Relaxed structures from a DFT study of the reaction O-H* + Co(EtCp)2 → O-Co(EtCp)* + EtCpH (first ligand exchange) on α-cristobalite SiO2(101) with 4.9 single silanols per nm²

They can include metastable forms and reference structures, such as a clean host or a free molecule. Learned potentials proposed many of the starting structures, and made any amorphous part.

A molecule (C14CoH18, net moment 1 μB), relaxed in r2SCAN+rVV10:
33
C14CoH18
Co -0.94 -0.037 -0.79
C -1.667 -1.906 -0.143
C -0.856 -1.288 0.875
C 0.352 -1.92 1.498
C 0.986 -1.103 2.615
C -1.497 -0.076 1.267
C -2.606 0.117 0.407
C -2.734 -1.041 -0.439
H -1.447 -2.845 -0.628
H 1.094 -2.132 0.72
H 0.056 -2.899 1.892
H 1.864 -1.611 3.016
H 1.299 -0.12 2.262
H 0.282 -0.953 3.436
H -1.144 0.617 2.014
H -3.27 0.968 0.41
H -3.493 -1.192 -1.191
C -0.079 1.803 -1.408
C 0.928 0.83 -1.244
C 2.141 0.912 -0.373
C 2.091 2.037 0.651
C 0.619 -0.264 -2.137
C -0.547 0.054 -2.866
C -1.033 1.291 -2.347
H -0.167 2.73 -0.864
H 2.289 -0.05 0.129
H 3.022 1.045 -1.014
H 1.197 1.959 1.273
H 2.068 3.012 0.161
H 2.964 2.012 1.304
H 1.21 -1.163 -2.238
H -1.042 -0.572 -3.591
H -1.94 1.79 -2.656

A slab (C14CoH34O64Si32, net moment 1 μB), relaxed in r2SCAN+rVV10 with the first 40 atoms held:
145
Lattice="12.8567 0 0 -2.0524 12.6918 0 0 0 27.5" pbc="T T F"
H 7.08 2.814 6
H 3.353 5.987 6
H -0.375 9.16 6
H 8.755 12.333 6
H 1.73 0.184 6.474
H 10.859 3.357 6.474
H 7.132 6.53 6.474
H 3.405 9.703 6.474
O 5.86 1.102 7.332
O 2.133 4.275 7.332
O 11.262 7.448 7.332
O 7.535 10.621 7.332
Si 6.589 2.542 7.355
Si 2.862 5.715 7.355
Si -0.866 8.888 7.355
Si 8.264 12.061 7.355
Si 2.254 0.295 7.843
O 9.267 0.518 7.773
Si 11.383 3.467 7.843
O 5.539 3.691 7.773
Si 7.656 6.64 7.843
O 1.812 6.864 7.773
Si 3.929 9.813 7.843
O 10.941 10.037 7.773
O 0 2.816 7.898
O 9.129 5.989 7.898
O 5.402 9.162 7.898
O 1.675 12.335 7.898
Si 5.232 0.017 8.345
O 2.383 1.84 8.29
Si 1.505 3.19 8.345
O 11.512 5.013 8.29
Si 10.634 6.363 8.345
O 7.785 8.186 8.29
Si 6.907 9.536 8.345
O 4.058 11.358 8.29
O 7.806 2.577 8.414
O 4.078 5.75 8.414
O 0.351 8.923 8.414
O 9.481 12.096 8.414
Si 9.102 1.72 8.849
O 10.409 2.67 8.866
Si 5.38 4.894 8.851
O 6.681 5.85 8.862
Si 1.65 8.064 8.854
O 2.952 9.02 8.863
Si 10.778 11.239 8.854
O -0.773 12.19 8.865
O 5.232 0.638 9.837
O 1.533 3.801 9.837
O 10.673 7.003 9.823
O 6.942 10.184 9.818
O 8.865 1.154 10.342
O 5.211 4.33 10.353
O 1.462 7.485 10.352
O 10.565 10.68 10.356
O 9.276 5.273 11.215
O 5.464 8.505 11.191
Si 6.258 9.915 11.246
Si 4.586 0.413 11.298
O 0.126 2.12 11.296
Si 0.895 3.546 11.294
Si 10.014 6.713 11.259
O 1.736 11.693 11.303
O -0.138 4.75 11.614
O 8.95 7.882 11.594
O 5.243 11.115 11.595
O 3.596 1.637 11.653
Si 9.383 1.319 11.865
Si 5.702 4.554 11.881
Si 1.937 7.69 11.888
Si 11.041 10.84 11.896
O 10.853 0.679 12.007
O 7.172 3.938 12.127
O 3.415 7.089 12.128
O -0.342 10.223 12.097
O 9.522 2.869 12.298
O 5.818 6.122 12.255
O 2.042 9.255 12.268
O 5.766 0.405 12.406
Si 12.37 1.088 12.388
O 2.052 3.588 12.419
Si 8.725 4.271 12.372
O 11.168 6.75 12.391
Si 4.959 7.483 12.35
O 7.419 9.901 12.376
Si 1.19 10.623 12.396
O -1.718 12.387 12.354
Si -0.367 5.883 12.75
Si 8.726 9.014 12.728
O 8.354 0.529 12.833
Si 3.405 2.775 12.801
O 4.656 3.793 12.837
O 0.897 6.887 12.835
O 10.007 9.994 12.817
Si 5.026 12.226 12.755
O 12.533 1.867 13.807
O 8.961 4.983 13.823
O 5.186 8.208 13.798
O 1.298 11.247 13.891
H 9.873 4.956 14.149
H 6.091 8.156 14.138
O 8.362 8.298 14.147
O -0.716 5.158 14.169
H 4.945 10.54 14.218
H 2.175 11.47 14.221
O 4.752 11.485 14.177
H 8.036 11.575 14.162
O 3.311 2.143 14.283
H -0.344 4.277 14.297
H 8.704 7.408 14.29
H 2.58 1.55 14.479
H 12.114 1.49 14.598
C 8.575 12.079 14.948
H 10.368 10.802 15.285
H 9.283 1.126 15.395
C 9.791 11.678 15.538
C 10.195 0.59 15.612
H -0.128 12.628 15.734
H 1.539 1.538 16.409
H 9.898 8.691 16.371
C 11.196 0.97 16.551
H 7.148 9.151 16.551
C 10.116 12.614 16.583
C 1.741 0.493 16.657
H 5.535 11.29 16.829
Co 8.275 11.753 16.975
H 8.849 7.501 17.137
H 11.151 1.809 17.23
H 2.654 0.462 17.254
C 9.709 8.153 17.301
C 7.238 9.919 17.303
C 6.402 11.068 17.434
C -1.497 12.576 17.41
H 10.571 7.52 17.515
H -1.266 11.54 17.671
C 8.31 10.063 18.215
H 0.391 0.421 18.348
C 9.449 9.122 18.446
C 6.875 11.858 18.533
H 10.352 9.703 18.658
H 8.493 0.09 18.884
C 8.069 11.265 18.984
H 9.244 8.555 19.364
H 8.713 11.634 19.77

A slab (C14CoH34O64Si32, net moment 1 μB), relaxed in r2SCAN+rVV10 with the first 40 atoms held:
145
Lattice="12.8567 0 0 -2.0524 12.6918 0 0 0 27.5" pbc="T T F"
H 7.08 2.814 6
H 3.353 5.987 6
H -0.375 9.16 6
H 8.755 12.333 6
H 1.73 0.184 6.474
H 10.859 3.357 6.474
H 7.132 6.53 6.474
H 3.405 9.703 6.474
O 5.86 1.102 7.332
O 2.133 4.275 7.332
O 11.262 7.448 7.332
O 7.535 10.621 7.332
Si 6.589 2.542 7.355
Si 2.862 5.715 7.355
Si -0.866 8.888 7.355
Si 8.264 12.061 7.355
Si 2.254 0.295 7.843
O 9.267 0.518 7.773
Si 11.383 3.467 7.843
O 5.539 3.691 7.773
Si 7.656 6.64 7.843
O 1.812 6.864 7.773
Si 3.929 9.813 7.843
O 10.941 10.037 7.773
O 0 2.816 7.898
O 9.129 5.989 7.898
O 5.402 9.162 7.898
O 1.675 12.335 7.898
Si 5.232 0.017 8.345
O 2.383 1.84 8.29
Si 1.505 3.19 8.345
O 11.512 5.013 8.29
Si 10.634 6.363 8.345
O 7.785 8.186 8.29
Si 6.907 9.536 8.345
O 4.058 11.358 8.29
O 7.806 2.577 8.414
O 4.078 5.75 8.414
O 0.351 8.923 8.414
O 9.481 12.096 8.414
Si 9.104 1.721 8.846
O 10.41 2.672 8.865
Si 5.379 4.892 8.853
O 6.681 5.848 8.863
Si 1.649 8.065 8.857
O 2.953 9.019 8.864
Si 10.777 11.239 8.854
O -0.773 12.189 8.865
O 5.269 0.628 9.836
O 1.535 3.806 9.835
O 10.673 7.009 9.821
O 6.917 10.177 9.825
O 8.888 1.154 10.34
O 5.203 4.318 10.354
O 1.45 7.507 10.361
O 10.546 10.69 10.356
O 9.246 5.302 11.206
O 5.474 8.51 11.248
Si 4.61 0.4 11.287
O 0.143 2.116 11.295
Si 0.895 3.549 11.288
Si 10.006 6.73 11.256
Si 6.257 9.927 11.272
O 1.728 11.7 11.294
O 3.623 1.64 11.595
O -0.142 4.745 11.613
O 8.959 7.909 11.597
O 5.246 11.132 11.629
Si 9.403 1.348 11.859
Si 5.694 4.533 11.884
Si 1.924 7.697 11.901
Si 11.045 10.841 11.889
O 10.869 0.7 12.03
O -0.338 10.211 12.043
O 7.17 3.927 12.122
O 3.4 7.085 12.117
O 9.549 2.904 12.267
O 5.791 6.099 12.259
O 2.022 9.254 12.319
O 5.758 0.385 12.425
Si 12.392 1.089 12.394
O 2.058 3.589 12.413
Si 8.719 4.286 12.36
O 11.16 6.745 12.389
Si 4.942 7.468 12.378
O 7.439 9.929 12.378
Si 1.183 10.633 12.392
O -1.698 12.387 12.357
Si -0.378 5.878 12.749
Si 8.736 9.036 12.738
O 8.357 0.592 12.826
Si 3.398 2.744 12.759
O 4.662 3.743 12.844
O 0.886 6.88 12.84
O 10.022 10.01 12.832
Si 5.057 12.258 12.786
O -0.274 1.872 13.814
O 8.948 4.99 13.815
O 5.112 8.138 13.849
O 1.362 11.235 13.887
H 1.375 12.19 14.018
H 9.859 4.97 14.142
O 3.206 1.969 14.177
O -0.725 5.141 14.163
H 6.017 8.244 14.169
O 8.378 8.32 14.157
H 8.002 11.596 14.225
H -0.402 4.236 14.256
H 8.683 7.414 14.285
O 4.98 11.592 14.258
H 4.444 10.799 14.357
H 2.314 1.967 14.539
H 12.129 1.52 14.6
C 8.543 12.138 14.984
H 9.25 1.204 15.341
H 10.327 10.87 15.395
C 10.16 0.678 15.589
C 9.753 11.76 15.602
H 1.868 0.146 15.807
C 11.152 1.098 16.521
H 1.46 1.725 16.516
H 9.737 8.779 16.462
C 12.119 0.046 16.613
C 1.674 0.676 16.743
H 7.014 9.336 16.654
H 5.477 11.528 16.897
Co 8.223 11.906 17.02
H 11.101 1.964 17.165
H 2.583 0.643 17.344
H 8.667 7.639 17.269
C 9.547 8.269 17.407
C 7.137 10.114 17.392
C 0.487 0.039 17.467
C 6.335 11.291 17.508
H 10.394 7.617 17.625
H -1.314 11.7 17.732
C 8.217 10.24 18.294
H 0.291 0.57 18.402
C 9.332 9.271 18.533
C 6.839 12.085 18.588
H 10.254 9.832 18.719
H 8.489 0.336 18.925
C 8.021 11.466 19.038
H 9.124 8.733 19.466
H 8.683 11.831 19.81

A slab (C14CoH34O64Si32, net moment 1 μB), relaxed in r2SCAN+rVV10 with the first 40 atoms held:
145
Lattice="12.8567 0 0 -2.0524 12.6918 0 0 0 27.5" pbc="T T F"
H 7.08 2.814 6
H 3.353 5.987 6
H -0.375 9.16 6
H 8.755 12.333 6
H 1.73 0.184 6.474
H 10.859 3.357 6.474
H 7.132 6.53 6.474
H 3.405 9.703 6.474
O 5.86 1.102 7.332
O 2.133 4.275 7.332
O 11.262 7.448 7.332
O 7.535 10.621 7.332
Si 6.589 2.542 7.355
Si 2.862 5.715 7.355
Si -0.866 8.888 7.355
Si 8.264 12.061 7.355
Si 2.254 0.295 7.843
O 9.267 0.518 7.773
Si 11.383 3.467 7.843
O 5.539 3.691 7.773
Si 7.656 6.64 7.843
O 1.812 6.864 7.773
Si 3.929 9.813 7.843
O 10.941 10.037 7.773
O 0 2.816 7.898
O 9.129 5.989 7.898
O 5.402 9.162 7.898
O 1.675 12.335 7.898
Si 5.232 0.017 8.345
O 2.383 1.84 8.29
Si 1.505 3.19 8.345
O 11.512 5.013 8.29
Si 10.634 6.363 8.345
O 7.785 8.186 8.29
Si 6.907 9.536 8.345
O 4.058 11.358 8.29
O 7.806 2.577 8.414
O 4.078 5.75 8.414
O 0.351 8.923 8.414
O 9.481 12.096 8.414
Si 9.1 1.719 8.85
O 10.408 2.668 8.866
Si 5.38 4.893 8.853
O 6.681 5.85 8.862
Si 1.65 8.065 8.856
O 2.953 9.02 8.864
Si 10.779 11.24 8.855
O -0.772 12.191 8.864
O 5.251 0.646 9.829
O 1.542 3.809 9.833
O 10.67 6.995 9.827
O 6.936 10.182 9.82
O 8.846 1.15 10.34
O 5.204 4.328 10.355
O 1.458 7.507 10.363
O 10.575 10.693 10.364
O 0.088 2.143 11.248
O 9.239 5.292 11.228
O 5.467 8.504 11.208
Si 4.588 0.405 11.276
Si 0.887 3.553 11.283
Si 10.003 6.72 11.263
Si 6.254 9.918 11.251
O 1.746 11.679 11.26
O 3.578 1.615 11.614
O -0.131 4.769 11.6
O 8.963 7.913 11.587
O 5.234 11.117 11.595
Si 9.361 1.321 11.864
Si 5.673 4.544 11.891
Si 1.92 7.705 11.904
Si 11.032 10.881 11.906
O 10.832 0.681 11.994
O 7.145 3.937 12.147
O 3.401 7.111 12.145
O -0.348 10.282 12.143
O 9.498 2.875 12.283
O 5.785 6.112 12.269
O 2.017 9.267 12.307
O 5.752 0.408 12.399
Si 12.34 1.129 12.362
O 2.036 3.561 12.417
Si 8.7 4.274 12.379
O 11.155 6.745 12.399
Si 4.949 7.486 12.366
O 7.417 9.921 12.379
Si 1.197 10.654 12.394
O -1.733 12.434 12.351
Si 8.727 9.038 12.725
O 8.341 0.528 12.841
Si 3.382 2.732 12.781
O 4.617 3.774 12.832
Si -0.376 5.88 12.753
O 0.879 6.899 12.846
O 10.001 10.03 12.827
Si 5.013 12.229 12.754
O 12.465 1.972 13.747
O 8.947 4.975 13.833
O 5.185 8.207 13.813
O 1.369 11.352 13.86
O 8.351 8.308 14.135
H 3.054 1.079 14.232
O 3.263 2.019 14.228
H -0.4 4.214 14.229
H 9.858 4.937 14.159
O -0.708 5.129 14.159
H 6.09 8.15 14.151
H 4.954 10.56 14.243
H 2.27 11.397 14.205
O 4.699 11.488 14.17
H 8.728 7.434 14.289
H 8.444 11.398 14.416
H 12.226 1.539 14.58
H -1.771 11.37 15.049
C 8.952 12.042 15.114
H 10.764 8.963 15.348
C 10.326 12.023 15.455
C 10.379 0.33 15.947
H -0.834 7.841 15.89
H 9.323 0.557 15.956
H 1.668 1.29 16.244
C 11.082 8.318 16.169
H 10.334 7.529 16.285
C 12.626 0.366 16.439
C 11.391 1.018 16.69
H 8.343 8.926 16.725
C 1.114 0.715 16.996
Co 9.244 11.614 17.14
H -0.369 12.483 17.143
H 11.223 1.81 17.403
H -0.81 9.84 17.354
C 11.236 9.111 17.46
C 8.664 9.595 17.507
C 10 9.827 17.91
H 0.592 2.486 18.134
H 6.777 10.666 18.051
C 7.842 10.548 18.184
C 1.059 1.513 18.292
H -1.303 8.436 18.265
H 2.061 1.69 18.682
C 9.979 10.858 18.924
H 0.48 0.984 19.052
C 8.648 11.273 19.121
H 10.854 11.235 19.435
H 8.305 12.044 19.793

A slab (C14CoH34O64Si32, net moment 1 μB), relaxed in r2SCAN+rVV10 with the first 40 atoms held:
145
Lattice="12.8567 0 0 -2.0524 12.6918 0 0 0 27.5" pbc="T T F"
H 7.08 2.814 6
H 3.353 5.987 6
H -0.375 9.16 6
H 8.755 12.333 6
H 1.73 0.184 6.474
H 10.859 3.357 6.474
H 7.132 6.53 6.474
H 3.405 9.703 6.474
O 5.86 1.102 7.332
O 2.133 4.275 7.332
O 11.262 7.448 7.332
O 7.535 10.621 7.332
Si 6.589 2.542 7.355
Si 2.862 5.715 7.355
Si -0.866 8.888 7.355
Si 8.264 12.061 7.355
Si 2.254 0.294 7.843
O 9.266 0.518 7.774
Si 11.383 3.467 7.843
O 5.539 3.691 7.774
Si 7.656 6.64 7.843
O 1.812 6.864 7.774
Si 3.929 9.813 7.843
O 10.942 10.037 7.774
O 0 2.816 7.898
O 9.129 5.989 7.898
O 5.402 9.162 7.898
O 1.675 12.335 7.898
Si 5.232 0.017 8.345
O 2.383 1.84 8.29
Si 1.505 3.19 8.345
O 11.512 5.013 8.29
Si 10.634 6.363 8.345
O 7.785 8.186 8.29
Si 6.907 9.536 8.345
O 4.058 11.358 8.29
O 7.806 2.577 8.414
O 4.078 5.75 8.414
O 0.351 8.923 8.414
O 9.48 12.096 8.414
Si 10.776 11.238 8.845
Si 9.109 1.719 8.852
O 10.407 2.678 8.864
Si 5.378 4.894 8.857
O 6.681 5.847 8.863
Si 1.648 8.064 8.851
O 2.952 9.019 8.865
O -0.773 12.189 8.866
O 5.23 0.626 9.847
O 1.54 3.848 9.812
O 10.647 7.01 9.824
O 6.957 10.161 9.826
O 1.432 7.489 10.344
O 10.542 10.659 10.331
O 8.951 1.136 10.351
O 5.195 4.339 10.366
O 0.142 2.134 11.215
O 9.209 5.353 11.246
Si 4.636 0.4 11.332
Si 0.883 3.572 11.251
Si 9.998 6.768 11.279
O 5.481 8.525 11.267
Si 6.305 9.919 11.275
O 1.799 11.677 11.366
O -0.168 4.747 11.595
O 8.992 7.972 11.648
O 5.298 11.142 11.583
O 3.636 1.611 11.709
Si 11.087 10.844 11.839
Si 9.456 1.363 11.875
Si 5.684 4.544 11.899
Si 1.943 7.651 11.87
O 3.422 7.034 12.035
O -0.311 10.164 11.97
O 10.93 0.757 12.131
O 7.149 3.905 12.127
O 9.548 2.931 12.235
O -1.601 12.403 12.226
O 5.805 6.103 12.305
O 2.056 9.206 12.307
O 5.839 0.407 12.415
Si 12.489 1.097 12.358
O 2.048 3.617 12.364
Si 8.696 4.298 12.367
O 11.179 6.758 12.385
Si 4.943 7.466 12.374
O 7.457 9.929 12.404
Si 1.197 10.573 12.379
Si -0.375 5.875 12.741
O 8.418 0.582 12.839
Si 3.361 2.782 12.8
O 0.915 6.848 12.829
Si 8.796 9.104 12.799
O 10.064 10.104 12.842
Si 5.12 12.242 12.75
O 4.64 3.772 12.864
O -0.119 1.771 13.823
O 8.869 4.941 13.847
O 5.15 8.079 13.864
O 1.285 11.234 13.863
H 4.98 9.017 14.014
H 0.797 1.761 14.141
H 9.768 5.133 14.147
O 4.979 11.388 14.126
O 2.94 2.185 14.247
O -0.715 5.158 14.163
H 6.347 2.083 14.28
H -0.371 4.268 14.301
O 8.664 8.468 14.278
H 7.89 7.923 14.448
H 0.926 10.73 14.596
H 3.612 1.721 14.773
H 4.988 11.889 14.956
H 9.35 2.721 15.162
H 2.99 12.559 15.171
C 5.947 1.924 15.271
H 7.033 12.484 15.377
H 5.761 4.843 15.473
H 7.405 4.307 15.65
C 5.248 0.768 15.729
H 10.817 2.044 15.811
C 9.862 2.497 16.103
C 6.439 4.318 16.16
C 5.94 2.919 16.315
H 10.719 4.479 16.282
C 8.789 0.149 16.353
Co 6.993 1.15 16.87
C 9.079 1.469 16.859
C 10.121 3.784 16.874
C 4.959 0.994 17.109
H 9.19 4.286 17.139
H 6.947 6.086 17.3
H 5.683 11.11 17.28
C 6.047 12.124 17.349
C 5.321 2.34 17.44
C 6.53 5.092 17.467
H 4.484 0.29 17.776
H 10.669 3.583 17.798
H 5.546 5.218 17.922
C 8.622 1.527 18.201
H 7.167 4.575 18.188
H 5.199 2.803 18.406
C 7.944 0.309 18.479
H 8.682 2.381 18.857
H 7.439 0.061 19.4

A slab (C7CoH24O64Si32, net moment 1 μB), relaxed in r2SCAN+rVV10 with the first 40 atoms held:
128
Lattice="12.8567 0 0 -2.0524 12.6918 0 0 0 27.5" pbc="T T F"
H 7.08 2.814 6
H 3.353 5.987 6
H -0.375 9.16 6
H 8.755 12.333 6
H 1.73 0.184 6.474
H 10.859 3.357 6.474
H 7.132 6.53 6.474
H 3.405 9.703 6.474
O 5.86 1.102 7.332
O 2.133 4.275 7.332
O 11.262 7.448 7.332
O 7.535 10.621 7.332
Si 6.589 2.542 7.355
Si 2.862 5.715 7.355
Si -0.866 8.888 7.355
Si 8.264 12.061 7.355
Si 2.254 0.295 7.843
O 9.267 0.518 7.773
Si 11.383 3.467 7.843
O 5.539 3.691 7.773
Si 7.656 6.64 7.843
O 1.812 6.864 7.773
Si 3.929 9.813 7.843
O 10.941 10.037 7.773
O 0 2.816 7.898
O 9.129 5.989 7.898
O 5.402 9.162 7.898
O 1.675 12.335 7.898
Si 5.232 0.017 8.345
O 2.383 1.84 8.29
Si 1.505 3.19 8.345
O 11.512 5.013 8.29
Si 10.634 6.363 8.345
O 7.785 8.186 8.29
Si 6.907 9.536 8.345
O 4.058 11.358 8.29
O 7.806 2.577 8.414
O 4.078 5.75 8.414
O 0.351 8.923 8.414
O 9.481 12.096 8.414
Si 9.104 1.719 8.854
O 10.406 2.675 8.864
Si 5.377 4.89 8.855
O 6.679 5.847 8.864
Si 1.652 8.067 8.857
O 2.957 9.018 8.862
Si 10.781 11.238 8.852
O -0.778 12.197 8.862
O 5.277 0.698 9.797
O 1.514 3.816 9.834
O 10.646 6.997 9.828
O 6.91 10.172 9.829
O 10.587 10.661 10.348
O 8.914 1.147 10.358
O 5.179 4.314 10.352
O 1.472 7.515 10.367
O 1.711 11.704 11.093
Si 4.535 0.429 11.197
O -0.013 2.22 11.266
Si 0.834 3.602 11.278
O 9.16 5.358 11.251
Si 9.959 6.769 11.264
O 5.461 8.516 11.272
Si 6.24 9.935 11.272
O 3.516 1.643 11.497
O -0.134 4.856 11.602
O 8.949 7.989 11.586
O 5.212 11.14 11.609
Si 9.357 1.365 11.902
Si 5.614 4.514 11.9
Si 1.909 7.783 11.908
Si 11.069 10.895 11.88
O -0.314 10.316 12.138
O 10.82 0.76 12.194
O 7.095 3.934 12.167
O 3.367 7.158 12.214
O -1.707 12.469 12.232
O 5.699 0.479 12.329
O 9.462 2.932 12.275
O 5.708 6.08 12.28
O 2.033 9.346 12.261
Si 12.372 1.147 12.395
O 1.979 3.572 12.424
Si 8.641 4.317 12.389
O 11.108 6.791 12.403
Si 4.928 7.484 12.414
O 7.405 9.978 12.397
Si 1.238 10.764 12.356
Si 3.305 2.685 12.721
Si 8.735 9.115 12.733
Si 4.943 12.306 12.693
O 8.287 0.572 12.836
O 4.564 3.703 12.828
Si -0.398 5.968 12.75
O 0.836 7.009 12.85
O 10.009 10.105 12.826
O 1.58 11.593 13.669
O -0.226 1.793 13.87
O 8.881 5.003 13.851
O 5.218 8.148 13.876
H 3.278 0.9 14.059
O 3.018 1.841 14.08
O 4.553 11.579 14.136
H 0.687 1.733 14.185
H 9.789 4.959 14.182
O -0.728 5.24 14.171
H 6.144 8.116 14.158
O 8.392 8.391 14.156
H -0.316 4.387 14.342
H 8.767 7.516 14.306
H 5.113 10.83 14.377
H -0.068 9.273 14.793
Co 2.733 11.026 15.045
H -0.565 11.739 15.064
H 2.416 8.216 15.389
H 10.889 10.724 15.417
C -0.965 10.99 15.75
C -0.067 9.759 15.775
C 2.458 9.15 15.928
C 1.348 10.025 16.179
H 4.622 9.382 16.35
C 3.617 9.773 16.432
H -0.479 9.016 16.469
H -1.051 11.441 16.74
C 1.847 11.164 16.905
C 3.243 11.017 17.051
H 1.261 12.011 17.227
H 3.915 11.722 17.516

A slab (C7CoH24O64Si32, net moment 1 μB), relaxed in r2SCAN+rVV10 with the first 40 atoms held:
128
Lattice="12.8567 0 0 -2.0524 12.6918 0 0 0 27.5" pbc="T T F"
H 7.08 2.814 6
H 3.353 5.987 6
H -0.375 9.16 6
H 8.755 12.333 6
H 1.73 0.184 6.474
H 10.859 3.357 6.474
H 7.132 6.53 6.474
H 3.405 9.703 6.474
O 5.86 1.102 7.332
O 2.133 4.275 7.332
O 11.262 7.448 7.332
O 7.535 10.621 7.332
Si 6.589 2.542 7.355
Si 2.862 5.715 7.355
Si -0.866 8.888 7.355
Si 8.264 12.061 7.355
Si 2.254 0.295 7.843
O 9.267 0.518 7.773
Si 11.383 3.467 7.843
O 5.539 3.691 7.773
Si 7.656 6.64 7.843
O 1.812 6.864 7.773
Si 3.929 9.813 7.843
O 10.941 10.037 7.773
O 0 2.816 7.898
O 9.129 5.989 7.898
O 5.402 9.162 7.898
O 1.675 12.335 7.898
Si 5.232 0.017 8.345
O 2.383 1.84 8.29
Si 1.505 3.19 8.345
O 11.512 5.013 8.29
Si 10.634 6.363 8.345
O 7.785 8.186 8.29
Si 6.907 9.536 8.345
O 4.058 11.358 8.29
O 7.806 2.577 8.414
O 4.078 5.75 8.414
O 0.351 8.923 8.414
O 9.481 12.096 8.414
Si 9.103 1.718 8.857
O 10.406 2.673 8.865
Si 5.377 4.892 8.857
O 6.681 5.846 8.864
Si 1.651 8.068 8.857
O 2.958 9.016 8.862
Si 10.78 11.238 8.852
O -0.778 12.196 8.862
O 5.274 0.692 9.8
O 1.514 3.813 9.835
O 10.646 6.992 9.83
O 6.933 10.172 9.825
O 10.578 10.661 10.347
O 8.908 1.148 10.362
O 5.178 4.339 10.364
O 1.458 7.528 10.368
O 1.727 11.683 11.106
Si 4.541 0.413 11.205
O 5.483 8.492 11.239
O -0.008 2.2 11.258
Si 0.833 3.587 11.277
O 9.177 5.334 11.254
Si 9.965 6.752 11.267
Si 6.255 9.916 11.258
O 3.523 1.626 11.511
O -0.142 4.833 11.607
O 8.948 7.966 11.593
O 5.214 11.114 11.575
Si 9.346 1.347 11.911
Si 5.609 4.525 11.916
Si 1.903 7.777 11.909
Si 11.065 10.883 11.879
O -0.315 10.304 12.119
O 10.816 0.753 12.192
O 7.091 3.945 12.176
O 3.37 7.156 12.179
O -1.713 12.454 12.245
O 5.71 0.456 12.332
O 9.439 2.909 12.304
O 5.702 6.085 12.332
O 2.028 9.333 12.298
Si 12.368 1.136 12.393
O 1.978 3.557 12.421
Si 8.641 4.309 12.399
O 11.117 6.78 12.403
Si 4.923 7.495 12.399
O 7.407 9.958 12.394
Si 1.231 10.753 12.369
Si 3.306 2.676 12.727
Si 8.737 9.096 12.738
Si 4.944 12.259 12.68
O 8.285 0.528 12.838
O 4.561 3.699 12.832
Si -0.395 5.95 12.753
O 0.847 6.979 12.847
O 10.009 10.089 12.825
O 1.534 11.587 13.686
O 5.179 8.234 13.839
O -0.229 1.796 13.863
O 8.885 5.01 13.854
H 3.256 0.892 14.065
O 3.017 1.839 14.092
O 4.537 11.462 14.082
H 0.687 1.747 14.171
H 9.794 4.973 14.181
O -0.728 5.223 14.174
H 6.089 8.178 14.164
O 8.396 8.373 14.161
H 4.921 10.576 14.168
H -0.339 4.356 14.33
H 8.742 7.484 14.297
H 0.083 9.054 14.641
Co 2.726 11.267 15.108
H 11.312 9.174 15.306
H -0.456 11.373 15.527
C -0.484 9.217 15.56
H -0.266 8.389 16.238
H 2.202 8.702 16.227
C -0.141 10.56 16.19
C 2.334 9.741 16.486
C 1.31 10.744 16.502
H 4.53 9.897 16.789
C 3.562 10.376 16.774
C 1.93 11.992 16.873
H 3.472 0.249 16.955
C 3.311 11.77 17.032
H -0.711 10.689 17.118
H 4.058 12.515 17.262
